Simulation summary

The reaction O-H* + Ru(EtCp)2 → O-Ru(EtCp)* + EtCpH (Ru(EtCp)2 = bis(ethylcyclopentadienyl)ruthenium) at a full inhibitor layer of acetylacetone (enol) (bound by Hacac + OH* → C5H7O2* + H2O; 3.3 per nm²) on a-HfO2 with an OH site density of 6.7 sites/nm² (1.19 nm² cell, gas at 10 Pa) was studied in transition-state theory on rev-vdW-DF2//r²SCAN+rVV10 (remark: not checked against measurements; a higher saddle may lie on the way; a surface atom is drawn up, over an unknown barrier; an unconfirmed saddle; crowded by its periodic images; one patch of a glass that a learned potential made; with estimated vibrations), where its log10 of the net rate per site in s⁻¹ at 150 °C, ignoring competing reactions equals -43.5, its log10 of the net rate per site in s⁻¹ at 250 °C, ignoring competing reactions equals -35.5 and its log10 of the net rate per site in s⁻¹ at 350 °C, ignoring competing reactions equals -30.1.

Within transition-state theory on ωB97M-V//r²SCAN+rVV10, the reaction O-H* + RuO4 → O-RuO3(OH)* on methylated amorphous SiO2 as a model for SiOCH, with 2.8 Si–CH3 nm⁻² and 1.4 OH nm⁻² (1.45 nm² cell, gas at 10 Pa) (remark: r2SCAN+rVV10 missed its lab check on sticking probabilities; a lower, reacted state exists; its electronic state is in doubt; one patch of a glass that a learned potential made; the product can fall back, so it assumes a further step that takes 1 s; the slab may have a lower form; with estimated vibrations) is found to have a log10 of the net rate per site in s⁻¹ at 150 °C, ignoring competing reactions of -22.7, a log10 of the net rate per site in s⁻¹ at 250 °C, ignoring competing reactions of -20.8, a log10 of the net rate per site in s⁻¹ at 350 °C, ignoring competing reactions of -19.5 and a log10 of the net rate per site in s⁻¹ at 450 °C, ignoring competing reactions of -18.6.

The reaction O-H* + Hf(NMe2)4 → O-Hf(NMe2)3* + HNMe2 (Hf(NMe2)4 = tetrakis(dimethylamido)hafnium) on Mo native oxide, modeled as a-MoO3 with 4.1 OH/nm² (1.46 nm² cell, gas at 10 Pa) was studied in transition-state theory on r²SCAN+rVV10 (remark: this method missed its lab check on sticking probabilities; a structure isn't fully relaxed; an electron probably moves on adsorption; an upper limit; its electronic state is in doubt; no saddle was found; one patch of a glass that a learned potential made; the path was followed in a higher electronic state), where its log10 of the net rate per site in s⁻¹ at 150 °C, ignoring competing reactions equals 4.1, its log10 of the net rate per site in s⁻¹ at 250 °C, ignoring competing reactions equals 4.1, its log10 of the net rate per site in s⁻¹ at 350 °C, ignoring competing reactions equals 4.0 and its log10 of the net rate per site in s⁻¹ at 450 °C, ignoring competing reactions equals 4.0.

The reaction O-H* + AlMe3 → O-AlMe2* + CH4 (AlMe3 = trimethylaluminium) at a full inhibitor layer of acetic acid (bound by AcOH + OH* → C2H3O2* + H2O; 5.4 per nm²), less one molecule per cell, on a-Al2O3 with an OH site density of 7.2 sites/nm² (1.11 nm² cell, gas at 10 Pa) was studied in transition-state theory on optB88-vdW//r²SCAN+rVV10 (remark: not checked against measurements; an unconfirmed saddle; one patch of a glass that a learned potential made; the reference layer relaxed to a lower form; the slab has a lower form; with estimated vibrations), where its log10 of the net rate per site in s⁻¹ at 150 °C, ignoring competing reactions equals 1.3, its log10 of the net rate per site in s⁻¹ at 250 °C, ignoring competing reactions equals 2.8 and its log10 of the net rate per site in s⁻¹ at 350 °C, ignoring competing reactions equals 2.1.

The reaction HfCp2Cl2 → C10H9Cl2Hf* + H* (by C-H scission; HfCp2Cl2 = dichlorobis(cyclopentadienyl)hafnium) at a full inhibitor layer of acetylacetone (enol) (bound by Hacac → C5H7O2* + ½ H2; 2.5 per nm²), less one molecule per cell, on bare Ru(0001) slab (1.57 nm² cell, gas at 10 Pa) was studied in transition-state theory on r²SCAN+rVV10 (remark: not checked against measurements; assumes that the H is carried off; with estimated vibrations), where its log10 of the net rate per site in s⁻¹ at 150 °C, ignoring competing reactions equals 2.8, its log10 of the net rate per site in s⁻¹ at 250 °C, ignoring competing reactions equals 2.5 and its log10 of the net rate per site in s⁻¹ at 350 °C, ignoring competing reactions equals 1.8.

The reaction O-[C3H9Si]* + HfCl4 → O-HfCl3* + [C3H9Si]Cl at a full inhibitor layer of (dimethylamino)trimethylsilane (bound by SiMe3(NMe2) + H* → SiC3H9* + C2H7N; 3.0 per nm²), less one molecule per cell, on hydroxylated m-ZrO2(-111) with 4.5 bridging OH/nm² (1.33 nm² cell, gas at 10 Pa) was studied in transition-state theory on ωB97M-V//r²SCAN+rVV10 (remark: not checked against measurements; with estimated vibrations), where its log10 of the net rate per site in s⁻¹ at 150 °C, ignoring competing reactions equals -3.7, its log10 of the net rate per site in s⁻¹ at 250 °C, ignoring competing reactions equals -0.5 and its log10 of the net rate per site in s⁻¹ at 350 °C, ignoring competing reactions equals 1.7.

Within transition-state theory on optB88-vdW//r²SCAN+rVV10, the reaction butanal → butanal* (bound by its C and its O) on a-TiO2 with an OH site density of 4.1 sites/nm² (1.46 nm² cell, gas at 10 Pa) (remark: r2SCAN+rVV10 missed its lab check on sticking probabilities; one patch of a glass that a learned potential made; the product can fall back, so it assumes a further step that takes 1 s; with estimated vibrations) is found to have a log10 of the net rate per site in s⁻¹ at 150 °C, ignoring competing reactions of -7.7, a log10 of the net rate per site in s⁻¹ at 250 °C, ignoring competing reactions of -8.7, a log10 of the net rate per site in s⁻¹ at 350 °C, ignoring competing reactions of -9.6 and a log10 of the net rate per site in s⁻¹ at 450 °C, ignoring competing reactions of -10.2.

The reaction Ru(EtCp)(dmpd) → Ru(dmpd)* + EtCp* (Ru(EtCp)(dmpd) = (2,4-dimethylpentadienyl)(ethylcyclopentadienyl)ruthenium) at a full inhibitor layer of aniline (bound by aniline → C6H6N* + ½ H2; 4.5 per nm²) on bare TiN(100) (1.78 nm² cell, gas at 10 Pa) was studied in transition-state theory on r²SCAN+rVV10 (remark: not checked against measurements; a structure isn't fully relaxed; a surface atom is drawn up, over an unknown barrier; from a constrained structure, not a true saddle; its electronic state is in doubt; the final products' energy is unknown; with estimated vibrations), where its log10 of the net rate per site in s⁻¹ at 150 °C, ignoring competing reactions equals -60.2, its log10 of the net rate per site in s⁻¹ at 250 °C, ignoring competing reactions equals -48.9 and its log10 of the net rate per site in s⁻¹ at 350 °C, ignoring competing reactions equals -41.2.

Within transition-state theory on rev-vdW-DF2//r²SCAN+rVV10, the reaction [C2H3O2]* + MoOF4 → F* + [C2H3O2]MoOF3 at a full inhibitor layer of acetic acid (bound by AcOH + NH2* → C2H3O2* + NH3; 4.3 per nm²) on amorphous Si3N4 with 4.3 NH2 and 4.3 NH per nm² (1.16 nm² cell, gas at 10 Pa) (remark: not checked against measurements; a higher saddle may lie on the way; an unconfirmed saddle; its edge-sharing tetrahedra may be unusually reactive; its electronic state is in doubt; one patch of a glass that a learned potential made; the by-product is still bonded; the slab has a lower form; with estimated vibrations) is found to have a log10 of the net rate per site in s⁻¹ at 250 °C, ignoring competing reactions of -6.8, a log10 of the net rate per site in s⁻¹ at 400 °C, ignoring competing reactions of -5.0 and a log10 of the net rate per site in s⁻¹ at 550 °C, ignoring competing reactions of -3.8.

The reaction Mo(cht)(CO)3 → Mo(cht)(CO)2* + CO* (Mo(cht)(CO)3 = tricarbonyl(cycloheptatriene)molybdenum) at a full inhibitor layer of (dimethylamino)trimethylsilane (bound by SiMe3(NMe2) → SiC5H14N* + ½ H2; 2.0 per nm²), less one molecule per cell, on bare Mo(110) slab (1.54 nm² cell, gas at 10 Pa) was studied in transition-state theory on optB88-vdW//r²SCAN+rVV10 (remark: not checked against measurements; from a constrained structure, not a true saddle; the product can fall back, so it assumes a further step that takes 1 s; with estimated vibrations), where its log10 of the net rate per site in s⁻¹ at 150 °C, ignoring competing reactions equals 2.1, its log10 of the net rate per site in s⁻¹ at 250 °C, ignoring competing reactions equals 1.8 and its log10 of the net rate per site in s⁻¹ at 350 °C, ignoring competing reactions equals 1.6.

Within transition-state theory on r²SCAN+rVV10, the reaction Si-H* + GeCl4 → Si-Cl* + GeHCl3 on H-capped silicon (100)-(2×1) surface, one H on each atom of the dimers (1.18 nm² cell, gas at 10 Pa) (remark: this method missed its lab check on sticking probabilities) is found to have a log10 of the net rate per site in s⁻¹ at 150 °C, ignoring competing reactions of -12.5, a log10 of the net rate per site in s⁻¹ at 250 °C, ignoring competing reactions of -10.0, a log10 of the net rate per site in s⁻¹ at 350 °C, ignoring competing reactions of -8.3 and a log10 of the net rate per site in s⁻¹ at 450 °C, ignoring competing reactions of -7.0.

The reaction MoF6 → MoF5* + F* at a full inhibitor layer of acetic acid (bound by AcOH → C2H3O2* + ½ H2; 7.4 per nm²) on bare W(110) slab (1.48 nm² cell, gas at 10 Pa) was studied in transition-state theory on optB88-vdW//r²SCAN+rVV10 (remark: not checked against measurements; a higher saddle may lie on the way; each molecule is taken to wait as the bound ion; the adsorbed precursor is ionized, so this holds only at about one per cell; the inhibitors move aside, over an unknown barrier; with estimated vibrations), where its log10 of the net rate per site in s⁻¹ at 250 °C, ignoring competing reactions equals -25.5, its log10 of the net rate per site in s⁻¹ at 400 °C, ignoring competing reactions equals -17.4 and its log10 of the net rate per site in s⁻¹ at 550 °C, ignoring competing reactions equals -13.9.

Within transition-state theory on r²SCAN+rVV10, the reaction CoCp2 → Co(C5H5)* + C5H5* (CoCp2 = bis(cyclopentadienyl)cobalt) at a full inhibitor layer of acetylacetone (enol) (bound by Hacac → C5H7O2* + ½ H2; 2.7 per nm²) on bare Cu(111) (1.48 nm² cell, gas at 10 Pa) (remark: not checked against measurements; a spectator ligand has slipped on or left its metal; from a constrained structure, not a true saddle; the inhibitors move aside, over an unknown barrier; the product can fall back, so it assumes a further step that takes 1 s; with estimated vibrations) is found to have a log10 of the net rate per site in s⁻¹ at 150 °C, ignoring competing reactions of -7.7, a log10 of the net rate per site in s⁻¹ at 250 °C, ignoring competing reactions of -8.6 and a log10 of the net rate per site in s⁻¹ at 350 °C, ignoring competing reactions of -9.6.

Within transition-state theory on optB88-vdW//r²SCAN+rVV10, the reaction Ru(tmm)(CO)3 → C7H5O3Ru* + H* (by C-H scission; Ru(tmm)(CO)3 = tricarbonyl(trimethylenemethane)ruthenium) at a full inhibitor layer of acetic acid (bound by AcOH → C2H3O2* + ½ H2; 6.8 per nm²) on bare Co(0001) slab (1.47 nm² cell, gas at 10 Pa) (remark: not checked against measurements; an unconfirmed saddle; assumes that the H is carried off; the inhibitors move aside, over an unknown barrier; with estimated vibrations) is found to have a log10 of the net rate per site in s⁻¹ at 150 °C, ignoring competing reactions of -29.3, a log10 of the net rate per site in s⁻¹ at 250 °C, ignoring competing reactions of -24.0 and a log10 of the net rate per site in s⁻¹ at 350 °C, ignoring competing reactions of -20.3.

The reaction O-H* + BCl3 → O-BCl2* + HCl on amorphous Si2N2O (1.7 NH2/nm², 3.4 OH/nm², 3.4 NH/nm²) (1.18 nm² cell, gas at 10 Pa) was studied in transition-state theory on rev-vdW-DF2//r²SCAN+rVV10 (remark: this method missed its lab check on sticking probabilities; a lower path may exist; a proton moves first, over the path's highest saddle; includes a surface proton's move; its edge-sharing tetrahedra may be unusually reactive; one patch of a glass that a learned potential made; the adsorbed by-product has given its proton to another atom; the slab has a lower form), where its log10 of the net rate per site in s⁻¹ at 150 °C, ignoring competing reactions equals 4.4, its log10 of the net rate per site in s⁻¹ at 250 °C, ignoring competing reactions equals 4.3, its log10 of the net rate per site in s⁻¹ at 350 °C, ignoring competing reactions equals 4.3 and its log10 of the net rate per site in s⁻¹ at 450 °C, ignoring competing reactions equals 4.1.